Calculated properties

1. Ni2Si (P-62m): PBEsol density of states N(E) averaged over approximately E_F ± 0.2 eV 0.397 states/eV per atom
2. Pt5RuGe2Si (Pm), under biaxial strain of -1% in the (100) plane: PBE density of states N(E) averaged over approximately E_F ± 0.2 eV 0.555 states/eV per atom, E(ε) − E(0) 1.697 meV atom⁻¹, mean biaxial stress (tension positive) -1.487 GPa
3. Zr5C2N3 (C2/m): r2SCAN density of states N(E) averaged over approximately E_F ± 0.2 eV 0.266 states/eV per atom
4. B2 AgSc: PBE density of states N(E) averaged over approximately E_F ± 0.2 eV 0.858 states/eV per atom, avg. Fermi velocity v_F 4.369 10⁵ m/s, G_Hill 28.59 GPa, polycrystalline Young's modulus (Hill) 76.83 GPa, single-crystal elastic constant C11 102.0 GPa, single-crystal elastic constant C12 71.84 GPa